At the optB88-vdW on rev-vdW-DF2 geometries level, an ordered monolayer of the alkyne C6H10 (Si-H* + R-C≡CH → Si-CH=CHR*, R = butyl) on (2×1) phase of H on Si(100) with all dimers doubly occupied (one H per dimer atom) (areal density 3.38 nm⁻², 2-molecule supercell) (remark: not checked against measurements) shows a reaction energy per molecule (from the uncoated surface and the gas, negative if favourable) of -2.43 eV.